DFT results

Al3InAsSb3 in R3m, #160
functional: HSE
remark: doubtful: it includes the strain energy of another functional's geometry
energy relative to the composition-weighted average of Al4AsSb3 and In4AsSb3 in their P-43m forms: 7.757 meV/atom